Computed values

Q: What does DFT-r2SCAN give for CuAl5Se8 (C2)?
A: The highest polar longitudinal frequency is 426 cm-1.

Q: What does DFT-r2SCAN give for TbInO3 (P63cm)?
A: The highest polar longitudinal frequency is 645 cm-1.

Q: What does DFT-r2SCAN give for F2Nd2OSe (P63/m, #176)?
A: The highest polar longitudinal frequency is 511 cm-1.

Q: What does r²SCAN and HSE06 give for BiGdNi (F-43m, #216)?
A: The highest polar longitudinal frequency is 167 cm-1.

Q: What does DFT-r2SCAN give for ErBO3 (erbium borate) (C2/c, #15)?
A: The highest polar longitudinal frequency is 1212 cm-1.

Task: estimate the DFT-r2SCAN result for NaNbO6Sr3 (R-3c, #167).
Answer: highest polar longitudinal frequency 653 cm-1

Q: What does r²SCAN and PBEsol+U give for stannite CCoTS?
A: The highest polar longitudinal frequency is 345 cm-1.

Task: estimate the r²SCAN and r²SCAN+rVV10 result for Cd2MgTe3 (Cc, #9).
Answer: highest polar longitudinal frequency 266 cm-1

Q: What does DFT-r2SCAN give for B2Li3O6Y (P21/c, #14)?
A: The highest polar longitudinal frequency is 1429 cm-1.

Task: estimate the DFT-r2SCAN result for orthorhombic AGS.
Answer: highest polar longitudinal frequency 392 cm-1

Q: What does r²SCAN and r²SCAN+rVV10 give for CaMgP2Se6 (R3, #146)?
A: The highest polar longitudinal frequency is 484 cm-1.

Q: What does DFT-r2SCAN give for Mg14CdZnO16 (Pmmm)?
A: The highest polar longitudinal frequency is 709 cm-1.

Task: estimate the PBEsol+U result for CrF3 (R-3c).
Answer: highest polar longitudinal frequency 694 cm-1

Q: What does DFT-r2SCAN give for CaP2Zn2 (P-3m1, #164)?
A: The highest polar longitudinal frequency is 342 cm-1.

Q: What does DFT-r2SCAN give for double perovskite DyO6SbSr2?
A: The highest polar longitudinal frequency is 716 cm-1.

Task: estimate the r²SCAN+U and HSE06 result for MgFeV(P2O7)2 (P1).
Answer: highest polar longitudinal frequency 1286 cm-1

Q: What does DFT-r2SCAN give for MoNb2O8 (P1, #1)?
A: The highest polar longitudinal frequency is 994 cm-1.

Task: estimate the r²SCAN+U and HSE06 result for O′3-type Co2Na3O6Sb.
Answer: highest polar longitudinal frequency 640 cm-1

Q: What does r²SCAN+U and HSE06 give for F5GaMn (C2/c, #15)?
A: The highest polar longitudinal frequency is 685 cm-1.

Q: What does r²SCAN+U and HSE06 give for La2CoFeO6 (R-3)?
A: The highest polar longitudinal frequency is 689 cm-1.

Task: estimate the r²SCAN and r²SCAN+rVV10 result for zincblende zinc telluride.
Answer: highest polar longitudinal frequency 207 cm-1
In experiments on it, the zone-centre LO phonon is 26 meV.

Q: What does PBEsol+U give for Ca2CuO3 (Immm)?
A: The highest polar longitudinal frequency is 706 cm-1.

Q: What does r²SCAN and HSE06 give for F6NbSn (C2/m, #12) (remark: has imaginary modes)?
A: The highest polar longitudinal frequency is 624 cm-1.

Q: What does r²SCAN and HSE06 give for Ca2O6RuY (P21/c, #14)?
A: The highest polar longitudinal frequency is 741 cm-1.